Calculated properties

[HSE06@PBE] HfZrS4 (C2/m), sheet, 2 layers: conduction band minimum below the vacuum level = 4.79 eV
[PBEsol] InAs(0 0 1) surface (Pa-3), 3.8 Å thick layer: conduction band minimum below the vacuum level = 3.66 eV; vs lab value: InAs (zinc blende, F-43m): electron affinity = 5.06 eV (single crystal)
[PBE] α-Ga2O3(0001) surface (R-3c), 11.2 Å thick layer: conduction band minimum below the vacuum level = 4.15 eV; vs lab value: Ga2O3 (C2/m): electron affinity = 4 eV (approximate)
[revPBE] rutile TiO2(1 0 0) surface (P4_2/mnm), 9.2 Å thick layer: conduction band minimum below the vacuum level = 5.16 eV; vs lab value: TiO2 (rutile, P42/mnm): electron affinity = 4 eV (single crystal, derived from Au barrier height, assuming effective mass 9 m0, Au Schottky barrier)
[LDA] Ti4S2Te5Se, sheet (remark: doubtful): conduction band minimum below the vacuum level = 4.98 eV
[LDA] InGaAsSb (R3m), (11-20) surface, 4.3 Å film: conduction band minimum below the vacuum level = 3.93 eV
[PBE] InGaPSb (R3m), (11-20) surface, 8.6 Å film: conduction band minimum below the vacuum level = 3.95 eV
[PBEsol+D3(BJ)] corundum-type In2O3(0001) surface, 4.9 Å thick layer: conduction band minimum below the vacuum level = 4.64 eV; vs lab value: In2O3 (Ia-3): electron affinity = 4.5 eV
[r2SCAN] LiGaS2 (Pna21), (100) surface, 16.4 Å film: conduction band minimum below the vacuum level = 3.38 eV
[RPBE+D3] GaAl2PAs2(1 0 0) surface (Imm2), 8.0 Å thick layer: conduction band minimum below the vacuum level = 4.03 eV
[SCAN] Pb4CdSTe4(11-20) surface (R3m), 4.4 Å thick layer: conduction band minimum below the vacuum level = 3.66 eV
[HSE06@PBE] 2H-WSSe, 2D sheet, 3-layer stack (remark: doubtful): conduction band minimum below the vacuum level = 2.94 eV
[HSE06@PBE] ordered Ga0.5Al0.5N(1 0 0) surface (Pmn2_1), 6.3 Å thick layer: conduction band minimum below the vacuum level = 3.30 eV
[r2SCAN+rVV10] AgI-IV, 2D sheet, 2-layer stack: conduction band minimum below the vacuum level = 3.79 eV
[LDA] α-MoO3, 2D sheet, 2-layer stack: conduction band minimum below the vacuum level = 7.12 eV; vs lab value: MoO3 (Pnma): electron affinity = 6.4 eV
[revPBE] CaFCl(11-20) surface (P6_3/mmc), 3.9 Å thick layer: conduction band minimum below the vacuum level = 2.41 eV